Simulation summary

When the tetragonal Ga1 Ni7 P2(1 0 0) surface in I4/mmm (slab thickness = 3.6 Å) is calculated with optPBE-vdW (remark: doubtful: it includes the strain energy of another functional's geometry), the surface energy is 1.72 J/m2.
When the trigonal Bi1 Cs1 F6 Hg1(11-20) surface in P312 (slab thickness = 9.4 Å) is calculated with HSE12+SOC (remark: doubtful: it includes the strain energy of another functional's geometry), the surface energy is 0.13 J/m2.
When the (101) surface of Ir2PdGa3 in P4/mmm (11.2 Å film) is calculated with r2SCAN+SOC (remark: doubtful: it includes the strain energy of another functional's geometry), the surface energy is 1.74 J/m2.
When the tetragonal Al1 Ti1(0 0 1) surface in I41/amd (slab thickness = 6.6 Å) is calculated with MS-B86bl (remark: doubtful: it includes the strain energy of another functional's geometry), the surface energy is 1.76 J/m2.
We ran HSE06 on the monoclinic Au4 Cu2 Zn3(0 1 0) surface in C2/m (slab thickness = 3.8 Å) (remark: doubtful: it includes the strain energy of another functional's geometry) and found that its surface energy is 1.11 J/m2.
When the (110) surface of Ta4W3Mo4 in C2/m (13.3 Å film) is calculated with MACE-MPA-0 (machine-learned potential), the surface energy is 3.06 J/m2.
When the tetragonal ordered MgIn0.75Ga0.25(1 1 0) surface in P4/mmm (slab thickness = 9.1 Å) is calculated with r²SCAN, the surface energy is 0.66 J/m2.
When the monoclinic B1 Ba2 Ge2 Ir2(0 1 0) surface in C2/m (slab thickness = 6.4 Å) is calculated with r2SCAN+SOC (remark: doubtful: it includes the strain energy of another functional's geometry), the surface energy is 1.10 J/m2.
When the tetragonal Ni1 O4 Ta1(1 1 0) surface in I41md (slab thickness = 9.3 Å) is calculated with PET-OMat-S (machine-learned potential), the surface energy is 0.78 J/m2.
When the orthorhombic As1 S2 Y3(1 0 0) surface in Immm (slab thickness = 3.9 Å) is calculated with r²SCAN, the surface energy is 1.20 J/m2.
When the rhombohedral Ag1 Pt4(10-11) surface in R-3m (slab thickness = 9.5 Å) is calculated with r2SCAN+SOC (remark: doubtful: it includes the strain energy of another functional's geometry), the surface energy is 1.82 J/m2.
We ran LDA on the tetragonal Ir2 Mg1 Ta1(1 1 0) surface in P4/mmm (slab thickness = 8.5 Å) (remark: doubtful: it includes the strain energy of another functional's geometry) and found that its surface energy is 2.74 J/m2.
We ran HSE06 on the trigonal Mg2 O8 P2 Sr1(10-11) surface in P-3 (slab thickness = 11.8 Å) and found that its surface energy is 0.50 J/m2.
We ran MEAM (force field) on the (100) surface of TiPt7 in I4/mmm (5.8 Å film) and found that its surface energy is 2.55 J/m2.
When the orthorhombic Ni8 Sb1 Sn2(0 0 1) surface in Immm (slab thickness = 5.5 Å) is calculated with r2SCAN+rVV10, the surface energy is 2.22 J/m2.
We ran BKS (force field) on the (1 0 0) face of stishovite (SiO2) in P42/mnm (slab thickness = 10.5 Å) and found that its surface energy is 3.04 J/m2. Experimentally, SiO2 (amorphous) has a mean surface energy of 0.26 J/m² (siloxane (Si-O-Si) surface).
When the tetragonal Au1 Br4 Cl2 Cs2 Cu1(1 0 0) surface in I4/mmm (slab thickness = 11.2 Å) is calculated with r2SCAN+D3(BJ)+SOC, the surface energy is 0.24 J/m2.
We ran PET-OMat-S (machine-learned potential) on the monoclinic Bi1 Cl6 Cu1 Tl1(1 0 0) surface in C2 (slab thickness = 3.5 Å) and found that its surface energy is 0.14 J/m2.
We ran HSE06 on the trigonal Ac1 Bi2 K1 Li2(11-20) surface in P-3m1 (slab thickness = 9.8 Å) and found that its surface energy is 0.56 J/m2.
When the orthorhombic Ir5 Ti1(0 1 0) surface in Cmmm (slab thickness = 11.6 Å) is calculated with HISS (remark: doubtful: it includes the strain energy of another functional's geometry), the surface energy is 3.20 J/m2.
When the tetragonal Ca1 Cs2 I4(1 0 0) surface in I4/mmm (slab thickness = 15.1 Å) is calculated with r2SCAN+D3(BJ), the surface energy is 0.18 J/m2.
When the hexagonal Al1 Ca1 Mg1(10-10) surface in P-62m (slab thickness = 6.8 Å) is calculated with HSE03 (remark: doubtful: it includes the strain energy of another functional's geometry), the surface energy is 0.91 J/m2.
When the orthorhombic ordered HfTa0.5Nb0.5Ge(0 0 1) surface in Immm (slab thickness = 7.3 Å) is calculated with HSE06 (remark: doubtful: it includes the strain energy of another functional's geometry), the surface energy is 1.87 J/m2.
When the (010) surface of Pt6AuCu5 in Immm (10.9 Å film) is calculated with GAM (remark: doubtful: it includes the strain energy of another functional's geometry), the surface energy is 1.62 J/m2.
We ran r2SCAN+D3(BJ) on the monoclinic ordered Mg0.5Zn0.5Se0.75Te0.25(0 1 0) surface in Cm (slab thickness = 8.3 Å) and found that its surface energy is 0.55 J/m2.
When the monoclinic Bi2 Ge1 Se5 Sn1(0 1 0) surface in Cm (slab thickness = 11.6 Å) is calculated with PET-OMAD-S (machine-learned potential), the surface energy is 0.16 J/m2.
We ran r²SCAN on the trigonal Hg1 Se1 Sn1(11-20) surface in P3m1 (slab thickness = 8.3 Å) and found that its surface energy is 0.20 J/m2.
We ran r²SCAN on the monoclinic Ag1 F8 La2(0 1 0) surface in C2/m (slab thickness = 5.6 Å) and found that its surface energy is 0.48 J/m2.
When the rhombohedral Au6 Ba2 Mg1 Si1(11-20) surface in R-3m (slab thickness = 13.5 Å) is calculated with PBEsol, the surface energy is 0.73 J/m2.
When the tetragonal C5 Hf1 Ta3 W1(1 1 0) surface in I4mm (slab thickness = 8.9 Å) is calculated with rev-vdW-DF2 (remark: doubtful: it includes the strain energy of another functional's geometry), the surface energy is 1.86 J/m2.
When the tetragonal Cr1 Ga1 Mn2(1 1 0) surface in P4/mmm (slab thickness = 4.0 Å) is calculated with r²SCAN, the surface energy is 1.99 J/m2.
When the tetragonal Ca1 Ge2 Ir1 Mn1(1 0 0) surface in I-4m2 (slab thickness = 4.0 Å) is calculated with PBEsol+SOC (remark: doubtful: it includes the strain energy of another functional's geometry), the surface energy is 1.39 J/m2.